Computed values

We ran transition-state theory on rev-vdW-DF2//r²SCAN+rVV10 on the reaction CH3* + H* → CH4(g) (recombinative desorption) at facing atoms of two dimer rows (Si-CH3 and Ge-H) on otherwise hydrogen-covered, 2×1-reconstructed (001) surface of silicon (lateral cell size 2.36 nm²) (remark: r2SCAN+rVV10 missed its lab check on barriers) and found that its log10 of the barrier-crossing rate constant (k in s⁻¹) at 400 °C is -5.2, its log10 of the barrier-crossing rate constant (k in s⁻¹) at 600 °C is -1.0, its log10 of the barrier-crossing rate constant (k in s⁻¹) at 800 °C is 1.6 and its log10 of the barrier-crossing rate constant (k in s⁻¹) at 1000 °C is 3.3.
We ran transition-state theory on RPBE//r²SCAN+rVV10 on the reaction BH2* → BH* + H* (decomposition of an adsorbed fragment; the group's H moves to a surface C atom that is bonded to its site) at the two atoms of one dimer (C-BH2 and bare C) on otherwise H-covered diamond(001)-2×1 (lateral cell area of 1.01 nm²) (remark: r2SCAN+rVV10 missed its lab check on barriers; the surface rearranged as it relaxed) and found that its log10(k/s⁻¹) at 700 °C is 7.8, its log10(k/s⁻¹) at 900 °C is 8.7 and its log10(k/s⁻¹) at 1100 °C is 9.4.
We ran transition-state theory on HSE06-D3(BJ)//r²SCAN+rVV10 on the reaction N-H* + N-Zr(C5H5)(NMe2)2* → (N)2Zr(C5H5)(NMe2)* + HNMe2 (later ligand exchange; following N-H* + ZrCp(NMe2)3 → N-Zr(C5H5)(NMe2)2* + HNMe2; the grafted Zr is bonded to one NH of the surface) on β-Si3N4(0001) with NH2 at 6.0 × 10¹⁴ cm⁻² and NH at 6.0 × 10¹⁴ cm⁻² (lateral cell size 1.50 nm²) (remark: r2SCAN+rVV10 missed its lab check on barriers; may be largely strain) and found that its log10 of the barrier-crossing rate constant (k in s⁻¹) at 100 °C is 2.6, its log10 of the barrier-crossing rate constant (k in s⁻¹) at 200 °C is 4.7, its log10 of the barrier-crossing rate constant (k in s⁻¹) at 300 °C is 6.0 and its log10 of the barrier-crossing rate constant (k in s⁻¹) at 400 °C is 7.0.
We ran transition-state theory on RPBE//r²SCAN+rVV10 on the reaction O-Zr(NEtMe)3* + N2H4 → O-Zr(NEtMe)2(NHNH2)* + HNEtMe (co-reactant's ligand exchange; following O-H* + Zr(NEtMe)4 → O-Zr(NEtMe)3* + HNEtMe; the grafted Zr is bonded to one O and one OH of the surface) on (101)-oriented alpha-cristobalite SiO2 with a silanol number of 4.9 OH/nm2 (all single silanols) (lateral cell size 1.63 nm²) (remark: r2SCAN+rVV10 missed its lab check on barriers; a barrierless path may exist; a higher saddle may lie on the way; a lower path may exist) and found that its log10(kf/s⁻¹) at 100 °C starting from the adsorbed pre-reaction complex is 0.5, its log10(kf/s⁻¹) at 200 °C starting from the adsorbed pre-reaction complex is 2.9, its log10(kf/s⁻¹) at 300 °C starting from the adsorbed pre-reaction complex is 4.5 and its log10(kf/s⁻¹) at 400 °C starting from the adsorbed pre-reaction complex is 5.7.
We ran transition-state theory on RPBE//r²SCAN+rVV10 on the etch step *ReO2 + *O → ReO3(g) (the Re is an adatom, and takes O from the terrace) on Re(0001) with 3.8 O per nm² on its terrace (1.05 nm² cell) (remark: not checked against measurements; a higher saddle may lie on the way; the products lie above the transition state) and found that its log10(k/s⁻¹) for barrier crossing at 25 °C is -4.0, its log10(k/s⁻¹) for barrier crossing at 250 °C is 3.4 and its log10(k/s⁻¹) for barrier crossing at 600 °C is 7.3.
When the reaction F* + H* → HF(g) (recombinative desorption) at facing atoms of two dimer rows (Ge-F and Sn-H) on otherwise adsorbate-free Ge(001)-(2×1) (lateral cell area of 2.56 nm²) is calculated with transition-state theory on rev-vdW-DF2//r²SCAN+rVV10 (remark: r2SCAN+rVV10 missed its lab check on barriers), the log10(k/s⁻¹) at 300 °C is 3.5, the log10(k/s⁻¹) at 400 °C is 4.9 and the log10(k/s⁻¹) at 500 °C is 6.0.
When the reaction ZnEt* → Zn* + Et* (further dissociation; following ZnEt2 → ZnEt* + Et*; the grafted Zn is bonded to three Ta of the surface) on Ta(110) clean surface (lateral cell area of 1.23 nm²) is calculated with transition-state theory on RPBE//r²SCAN+rVV10 (remark: not checked against measurements), the log10(k/s⁻¹) at 100 °C is 1.7, the log10(k/s⁻¹) at 200 °C is 3.9, the log10(k/s⁻¹) at 300 °C is 5.3 and the log10(k/s⁻¹) at 400 °C is 6.3.
We ran transition-state theory on rev-vdW-DF2//r²SCAN+rVV10 on the etch step (*Si)SiF3 + Br(g) → *Si• + SiBrF3(g) (Br• breaking the last Si-Si back bond; once the site has reacted with 2 F2) on Si(100)-(2×1), with one F on each dimer atom (1.18 nm² cell) (remark: r2SCAN+rVV10 missed its lab check on barriers; a barrierless path may exist; semilocal DFT tends to lower or remove radicals' barriers) and found that its log10 of the rate coefficient in s⁻¹ for crossing the activation barrier from the adsorbed state, 25 °C is 9.0 and its log10 of the rate coefficient in s⁻¹ for crossing the activation barrier from the adsorbed state, 250 °C is 10.4.
We ran transition-state theory on HSE06-D3(BJ)//r²SCAN+rVV10 on the ligand transfer F* + AlCl(CH3)2 → CH3* + AlFCl(CH3), which hands CH3 to a top Ti atom (originally bonded to 4 O and 2 F) on fluorinated anatase TiO2 (101) slab with 10.3 F atoms per square nanometre (A = 1.16 nm² per surface cell) (remark: r2SCAN+rVV10 missed its lab check on barriers; a higher saddle may lie on the way; its electronic state is in doubt; the path was followed in a higher electronic state; the products lie above the transition state) and found that its log10 of the rate coefficient in s⁻¹ for crossing the activation barrier from the adsorbed state, 150 °C is 4.9, its log10 of the rate coefficient in s⁻¹ for crossing the activation barrier from the adsorbed state, 250 °C is 6.0 and its log10 of the rate coefficient in s⁻¹ for crossing the activation barrier from the adsorbed state, 350 °C is 6.8.
When the reaction RuO4 → RuO3* + O* (dissociative adsorption) on Rh(111) clean surface (lateral cell area of 0.99 nm²) is calculated with transition-state theory on RPBE//r²SCAN+rVV10 (remark: r2SCAN+rVV10 missed its lab check on barriers; a barrierless path may exist; its electronic state is in doubt; r2SCAN+rVV10's magnetism here may be an artefact), the lg(k/s⁻¹), adsorbed state → TS, at 100 °C is 2.9, the lg(k/s⁻¹), adsorbed state → TS, at 200 °C is 5.0, the lg(k/s⁻¹), adsorbed state → TS, at 300 °C is 6.4 and the lg(k/s⁻¹), adsorbed state → TS, at 400 °C is 7.3.
We ran transition-state theory on HSE06-D3(BJ)//r²SCAN+rVV10 on the etch step (*Ge)GeH3 + *Ge-H → *Ge + *Ge + GeH4(g) (GeH4 leaving, with a neighbour's H; once the site has reacted with 2 H2) on hydrogen-terminated germanium (111) with one Ge-H bond per top-layer atom (1.25 nm² slab model) (remark: r2SCAN+rVV10 missed its lab check on barriers) and found that its log10 of the barrier-crossing rate constant in s⁻¹ at 25 °C is -8.4, its log10 of the barrier-crossing rate constant in s⁻¹ at 250 °C is 1.2 and its log10 of the barrier-crossing rate constant in s⁻¹ at 600 °C is 6.3.
When the reaction O-H* + SnBr4 → O-SnBr3* + HBr (first ligand exchange) on hydroxylated cubic bixbyite In2O3(111) with 3.4 bridging OH groups per nm² (lateral cell area of 1.78 nm²) is calculated with transition-state theory on HSE06-D3(BJ)//r²SCAN+rVV10 (remark: r2SCAN+rVV10 missed its lab check on barriers; a lower path may exist; the products lie above the transition state; the saddle may be that of another motion), the log k (base 10, s⁻¹) relative to an intermediate as the starting state, T = 100 °C is -11.0, the log k (base 10, s⁻¹) relative to an intermediate as the starting state, T = 200 °C is -5.8, the log k (base 10, s⁻¹) relative to an intermediate as the starting state, T = 300 °C is -2.5 and the log k (base 10, s⁻¹) relative to an intermediate as the starting state, T = 400 °C is -0.1.
We ran transition-state theory on r²SCAN+rVV10 on the reaction O-AlCl2* + H2O → O-AlCl(OH)* + HCl (co-reactant's ligand exchange; following O-H* + AlCl3 → O-AlCl2* + HCl; the grafted Al is bonded to one O and one OH of the surface) on amorphous HfO2 surface with 6.7 OH groups per square nanometer (lateral cell size 1.19 nm²) (remark: this method missed its lab check on barriers; a lower path may exist; one patch of a glass that a learned potential made; the barrier may be largely the molecule's release from another site; the products lie above the transition state) and found that its log10(kf/s⁻¹) at 400 °C starting from the adsorbed pre-reaction complex is 4.7.
When the reaction AsH2C(CH3)3(g) → AsHC(CH3)3* + H* (dissociative adsorption; AsHC(CH3)3 goes to the Ga atom and H to the As atom) at two bonded surface atoms (bare Ga and bare As) on bare GaAs(110) (lateral cell area of 1.35 nm²) is calculated with transition-state theory on rev-vdW-DF2//r²SCAN+rVV10 (remark: r2SCAN+rVV10 missed its lab check on barriers), the lg(k/s⁻¹), adsorbed state → TS, at 400 °C is 4.8, the lg(k/s⁻¹), adsorbed state → TS, at 550 °C is 6.3 and the lg(k/s⁻¹), adsorbed state → TS, at 700 °C is 7.3.
When the reaction H2O(g) + H* → OH* + H2(g) (exchange with a surface group; the molecule's H atom bonds to the surface group's H atom, and the rest of the molecule stays on the surface) at a surface Al atom on otherwise clean AlN(10-10) (1.23 nm² cell) is calculated with transition-state theory on ωB97M-V//r²SCAN+rVV10 (remark: not checked against measurements), the lg(k/s⁻¹), adsorbed state → TS, at 1100 °C is 11.6, the lg(k/s⁻¹), adsorbed state → TS, at 1350 °C is 11.9 and the lg(k/s⁻¹), adsorbed state → TS, at 1600 °C is 12.1.
We ran transition-state theory on r²SCAN+rVV10 on the ligand transfer F* + SiCl(CH3)3 → Cl* + SiF(CH3)3, which hands Cl to a top Li atom (originally bonded to 5 F) on LiF(100) (A = 1.18 nm² per surface cell) (remark: this method missed its lab check on barriers; the products lie above the transition state) and found that its log10 of the rate coefficient in s⁻¹ for crossing the activation barrier from the adsorbed state, 150 °C is -3.2, its log10 of the rate coefficient in s⁻¹ for crossing the activation barrier from the adsorbed state, 250 °C is -0.2 and its log10 of the rate coefficient in s⁻¹ for crossing the activation barrier from the adsorbed state, 350 °C is 1.9.
When the etch step *WOCl2 + *Cl → WOCl3(g) (the W is an adatom, and takes Cl from the terrace) on W(110) at a terrace loading of 5.3 Cl/nm² (A = 1.13 nm² per surface cell) is calculated with transition-state theory on r²SCAN+rVV10 (remark: not checked against measurements; a higher saddle may lie on the way; the products lie above the transition state; the saddle may be that of another motion), the log10(k/s⁻¹) for barrier crossing at 25 °C is 5.5, the log10(k/s⁻¹) for barrier crossing at 250 °C is 8.5 and the log10(k/s⁻¹) for barrier crossing at 600 °C is 10.0.
When the reaction CH3* + H* → CH4(g) (recombinative desorption) at two bonded surface atoms (Ga-CH3 and N-H) on otherwise clean GaN(10-10) containing one Si in the nearest equivalent top site not bonded to the site (lateral cell area of 1.32 nm²) is calculated with transition-state theory on RPBE//r²SCAN+rVV10 (remark: r2SCAN+rVV10 missed its lab check on barriers), the log10(k/s⁻¹) at 700 °C is 1.6, the log10(k/s⁻¹) at 900 °C is 3.6 and the log10(k/s⁻¹) at 1100 °C is 5.0.
We ran transition-state theory on RPBE//r²SCAN+rVV10 on the reaction Te(C2H5)2(g) → TeC2H5* + C2H5* (dissociative adsorption; TeC2H5 goes to the In atom and C2H5 to the As atom) at two bonded surface atoms (bare In and bare As) on clean InAs(110) (1.57 nm² cell) (remark: r2SCAN+rVV10 missed its lab check on barriers) and found that its lg(k/s⁻¹), adsorbed state → TS, at 400 °C is 2.2.
When the ligand transfer F* + SiHCl(CH3)2 → Cl* + SiHF(CH3)2, which hands Cl to the added Zn atom (originally bonded to 5 F) on ZnF2(110) with one added ZnF2 unit (1.65 nm² cell) is calculated with transition-state theory on r²SCAN+rVV10 (remark: this method missed its lab check on barriers; the products lie above the transition state), the log10 of the rate coefficient in s⁻¹ for crossing the activation barrier from the adsorbed state, 150 °C is 6.9, the log10 of the rate coefficient in s⁻¹ for crossing the activation barrier from the adsorbed state, 250 °C is 8.0 and the log10 of the rate coefficient in s⁻¹ for crossing the activation barrier from the adsorbed state, 350 °C is 8.8.
When the etch step *Al + *OH + HBr(g) → *Al-Br + H2O(g) (HBr turning OH into H2O) on hydroxylated α-Al2O3(0001) with 5.1 μ1-OH and 5.1 μ-OH per nm² (1.37 nm² slab model) is calculated with transition-state theory on RPBE//r²SCAN+rVV10 (remark: not checked against measurements; a barrierless path may exist; a higher saddle may lie on the way; other bonds change too; the products lie above the transition state; the saddle covers only a later part of the step), the log10(k/s⁻¹) for barrier crossing from the start of the reaction path at 25 °C is 9.1 and the log10(k/s⁻¹) for barrier crossing from the start of the reaction path at 250 °C is 10.5.
When the reaction B(C2H5)3(g) + H* → B(C2H5)2* + C2H6(g) (exchange with a surface group; the molecule's C atom bonds to the surface group's H atom, and the rest of the molecule stays on the surface) at a surface In atom on H-covered InN(0001) (H on three top atoms in four, 1.30 nm² cell) is calculated with transition-state theory on r²SCAN+rVV10 (remark: not checked against measurements), the lg(k/s⁻¹), adsorbed state → TS, at 400 °C is 6.0, the lg(k/s⁻¹), adsorbed state → TS, at 550 °C is 7.3 and the lg(k/s⁻¹), adsorbed state → TS, at 700 °C is 8.2.
We ran transition-state theory on rev-vdW-DF2//r²SCAN+rVV10 on the reaction O-ZnEt* + H2O → O-Zn(OH)* + C2H6 (co-reactant's ligand exchange; following O-H* + ZnEt2 → O-ZnEt* + C2H6; the grafted Zn is bonded to one O and one OH of the surface) on hydroxylated rutile-SnO2(110) carrying 4.7 terminal OH nm⁻² and 4.7 bridging OH nm⁻² (lateral cell area of 1.29 nm²) (remark: r2SCAN+rVV10 missed its lab check on barriers; a lower path may exist; sensitive to the slab's thickness) and found that its lg(k/s⁻¹), adsorbed state → TS, at 300 °C is 3.5 and its lg(k/s⁻¹), adsorbed state → TS, at 400 °C is 4.9.
When the etch step *RuO + *Cl → RuOCl(g) (the Ru is an adatom, and takes Cl from the terrace) on Ru(10-10) at a terrace loading of 1.1 Cl/nm² (A = 0.92 nm² per surface cell) is calculated with transition-state theory on rev-vdW-DF2//r²SCAN+rVV10 (remark: not checked against measurements; its electronic state is in doubt; r2SCAN+rVV10's magnetism here may be an artefact; the products lie above the transition state; the saddle may be that of another motion), the log10(k/s⁻¹) for barrier crossing at 25 °C is 5.1, the log10(k/s⁻¹) for barrier crossing at 250 °C is 8.4 and the log10(k/s⁻¹) for barrier crossing at 600 °C is 10.1.